Simulation summary

| Compound | Space group | Case | Functional | Total spin moment per cell [Bohr magnetons] | Maximum local spin moment [Bohr magnetons] |
|---|---|---|---|---|---|
| SeS2 | P1 | Sb substituting for Se (site 1 of 2), 1 in 12 | LDA | 1 | 0.249 |
| SrCa2TeO6 | R-3 | N on the O site, 1 in 18 | r2SCAN+D3(BJ)-ATM | 1 | 0.697 |